DFT results

r²SCAN predicts that Zr2P (space group Pnma, no. 62) has a net spin moment of 0.00 μ_B/atom.
r²SCAN gives AuPtPd4Eu2 (space group P4/mmm, no. 123) (remark: the magnetic order is undecided) a net spin moment of 0.00 μ_B/atom.
rev-vdW-DF2 predicts that defect chalcopyrite cadmium indium telluride has a net spin moment of 0.00 μ_B/atom.
r2SCAN+rVV10 gives KMo2N2F5 (space group I4/mmm) a net spin moment of 0.00 μ_B/atom.
r2SCAN+rVV10 predicts that Fe2NiS6 (space group Pnnm, no. 58) has a net spin moment of 0.00 μ_B/atom.
r2SCAN+rVV10 gives PbCu2Cl6 (space group P21) a net spin moment of 0.00 μ_B/atom.
r²SCAN gives Al5Ni2Sc (space group I4/mmm, no. 139) a net spin moment of 0.00 μ_B/atom.
r²SCAN gives MgMnSnSe4 (space group Imma) a net spin moment of 0.00 μ_B/atom.